First-principles data

1. low-density a-InGaZnO₄ (ρ = 5.24 g/cm³), O atom (neighbours Ga at 1.82 Å (which has 4 O), In at 2.15 Å (6 O), In at 2.18 Å (5 O)), defect-free quenched configuration #4: r2SCAN ΔSCF (remark: not checked against measurements; a learned potential made the glass) O 1s XPS binding energy shift vs. the mean over O atoms in the defect-free film -0.51 eV